Computed values

Calculations on orthorhombic CaN6 (space group Fddd) with DFT-r2SCAN yield a calculated widest band gap in the vicinity of the Fermi level of 3.903 eV and a calculated energy gap between occupied and unoccupied states of 3.903 eV.
Calculations on triclinic Sn2GeSi9 (space group P1) with DFT-HSE06 yield a calculated widest band gap in the vicinity of the Fermi level of 0.741 eV and a calculated energy gap between occupied and unoccupied states of 0.741 eV.
Calculations on monoclinic PbIn2ThTe4 (space group P2/m) with DD-r2SCANH yield a calculated widest band gap in the vicinity of the Fermi level of 0.945 eV and a calculated energy gap between occupied and unoccupied states of 0.945 eV.
With DFT-HSE06, we obtain for Sn substituting for Al (site 2 of 6) in Al6PAs3Sb2 (space group Pm) (8.33% Sn) a calculated widest band gap in the vicinity of the Fermi level of 0.913 eV and a calculated energy gap between occupied and unoccupied states of 0.000 eV.
Calculations on a neutral Ti vacancy in a sheet of ZrTi2Sn2Se10 (30-atom cell) with DFT (LDA) (remark: doubtful: the moment doesn't fit the electron count, so bands are partly filled on this k-mesh) yield a calculated widest band gap in the vicinity of the Fermi level of 0.289 eV and a calculated energy gap between occupied and unoccupied states of 0.000 eV.
Calculations on calcium incorporated on the magnesium sublattice (site 1 of 5) in trigonal Zn3Mg5O8 (space group P3m1) (1 in 15) with HSEsol yield a calculated widest band gap in the vicinity of the Fermi level of 3.333 eV and a calculated energy gap between occupied and unoccupied states of 3.333 eV.
With RS-DDH, we obtain for a neutral vacancy on the oxygen sublattice (site 2 of 5) in monoclinic NbAlLu2O7 (space group Cm) (33-atom cell) (remark: doubtful) a calculated widest band gap in the vicinity of the Fermi level of 3.461 eV.
Calculations on a neutral P-on-Sb antisite in Al7P6Sb (space group R3) (56-atom cell) with optB86b-vdW yield a calculated widest band gap in the vicinity of the Fermi level of 1.472 eV and a calculated energy gap between occupied and unoccupied states of 1.472 eV.